DFT results

Calculations on C₃₀H₂₀ in #2 (at p = 1 GPa) with HSE06+D3 yield a cell volume per atom of 9.1 Å3/atom.